Calculated properties

1. In2AlGaSe6 [P1, No. 1], on the lattice of In2AlGaS6: DFT-PBEsol average nearest-neighbor distance ⟨d_NN⟩ 2.387 Å, d_avg (Se site to first-shell neighbours) 2.480 Å
2. NbMo [Cmmm], +3% biaxial strain in the (100) plane, other dimensions held: DFT-PBEsol average nearest-neighbor distance ⟨d_NN⟩ 2.807 Å, minimum distance from Nb to its nearest neighbors 2.807 Å, largest Nb–ligand distance in the first coordination shell 2.835 Å
3. CsBi [P21/c], +4.5% shear strain between [001] and [010]: DFT-PBE average nearest-neighbor distance ⟨d_NN⟩ 3.488 Å, minimum distance from Bi to its nearest neighbors 3.068 Å, largest Bi–ligand distance in the first coordination shell 3.107 Å
4. cadmium dichloride [R-3m, No. 166], +3% shear strain between [0001] and [1-100]: PBE+D3(BJ) average nearest-neighbor distance ⟨d_NN⟩ 2.650 Å, minimum distance from Cd to its nearest neighbors 2.650 Å, largest Cd–ligand distance in the first coordination shell 2.657 Å
5. Ga5PAs3Sb [Cm, No. 8], on the lattice of In5PAs3Sb: DFT (r2SCAN) average nearest-neighbor distance ⟨d_NN⟩ 2.616 Å, mean Ga-site bond distance (CN = 4) 2.668 Å
6. WMoGeSi3 [Cm, No. 8], +3% biaxial strain in the (001) plane, other dimensions held: DFT-PBEsol average nearest-neighbor distance ⟨d_NN⟩ 2.637 Å, minimum distance from Mo to its nearest neighbors 2.639 Å, largest Mo–ligand distance in the first coordination shell 2.749 Å
7. FeCoNi [Imm2], +3% uniaxial strain along [010], other dimensions held: DFT (LDA) average nearest-neighbor distance ⟨d_NN⟩ 2.395 Å, minimum distance from Co to its nearest neighbors 2.395 Å, largest Co–ligand distance in the first coordination shell 2.478 Å
8. MgSc2HfO6 [P-3m1, No. 164], on the lattice of MgAl2HfO6: DFT (r2SCAN) average nearest-neighbor distance ⟨d_NN⟩ 1.949 Å, d_avg (Sc site to first-shell neighbours) 1.833 Å
9. lanthanum orthotantalate [P-4m2, No. 115], on the lattice of YTaO4: DFT-PBEsol (remark: doubtful) average nearest-neighbor distance ⟨d_NN⟩ 2.147 Å, mean La-site bond distance (CN = 4) 2.328 Å
10. hexagonal yttrium monoaluminate [P63/mmc, No. 194], -2.4% uniaxial strain along [1-100], other dimensions held: DFT (r2SCAN) average nearest-neighbor distance ⟨d_NN⟩ 1.913 Å, minimum distance from Y to its nearest neighbors 2.224 Å, largest Y–ligand distance in the first coordination shell 2.235 Å
11. OsFe3B4 [Pm], +2% biaxial strain in the (001) plane, other dimensions held: DFT-PBE average nearest-neighbor distance ⟨d_NN⟩ 2.000 Å, minimum distance from Os to its nearest neighbors 2.211 Å, largest Os–ligand distance in the first coordination shell 2.282 Å
12. lanthanum gallium oxide [Imma, No. 74], +1.5% uniaxial strain along [001], other dimensions held: DFT-PBE average nearest-neighbor distance ⟨d_NN⟩ 2.097 Å, minimum distance from La to its nearest neighbors 2.406 Å, largest La–ligand distance in the first coordination shell 2.520 Å